Simulation summary

1. fluorinated (0001)-oriented alpha-phase Al2O3, fluorine areal density 10.2×10¹⁴ cm⁻², top Al atom (originally bonded to 3 F and 3 O) carrying 3 dmae (the surface has 3 F fewer; dmae = 2-dimethylaminoethoxide), surface: rebuilt, cell area: 1.37 nm²: r2SCAN+rVV10 (remark: the surface has many rebuilt forms, and lower ones may exist) q_Bader(Al) 2.60 e, total Bader charge on the ligands -2.51 e, Δz(Al), outward positive 0.04 angstrom, shortest aluminum–surface bond length 1.84 angstrom, CN of Al to the surface (remaining bonds, excluding ligands) 3
2. amorphous In-Ga-Zn-O (In:Ga:Zn = 3:2:1), O atom (neighbours Ga at 1.86 Å (which has 5 O), In at 2.10 Å (6 O), In at 2.12 Å (6 O)), undefected host, quenched structure no. 7, broadening width 1 eV, energies corrected to reproduce the experimental peak in ZnO: r2SCAN with half a core hole (remark: not checked against measurements; a learned potential made the glass) O K-edge absorption intensity at the top of peak 1 of 3 (as a cross section) 0.76 Mb, cross section at the 2nd of 3 maxima in the O K-edge NEXAFS 1.10 Mb, maximum cross-section of the 3rd of 3 peaks in the O K-edge absorption spectrum 0.86 Mb
3. lithium-doped tetragonal Hf0.5Zr0.5O2 (space group P42/nmc) with Li on 6.25% of its cation sites and compensating vacancies on 4.69% of its O sites, σ = 0, single SQS configuration, Hf15Zr15Li2O61: HSE06 on r2SCAN+rVV10 geometries (remark: not checked against measurements; the tetragonal cell is distorted, and is tetragonal only on average; nearer to cubic than to tetragonal) computed E_gap (counting any defect levels) 5.54 eV
4. low-quartz SiO2(0001) with 9.7 geminal silanols per square nanometre, in which 6.3 OH per square nanometre have been exchanged for F, one impact of a neutral 50 eV Ar atom, at normal incidence onto a 0 K slab, trajectory passing 0.42 Å from F at the top and 1.70 Å from H 0.1 Å lower, depths measured from the host's highest atom, positive downward, negative above: r2SCAN molecular dynamics (remark: the total energy wasn't well conserved; one trajectory, not a mean) kinetic energy (KE) of the bombarding particle after 29.4 fs 8.72 eV, kinetic energy (KE) of the bombarding particle after 39.9 fs 7.05 eV, kinetic energy (KE) of the bombarding particle after 95.5 fs 0.33 eV, kinetic energy (KE) of the bombarding particle after 131.1 fs 0.89 eV, kinetic energy (KE) of the bombarding particle after 157.7 fs 1.14 eV, kinetic energy (KE) of the bombarding particle after 210.6 fs 1.15 eV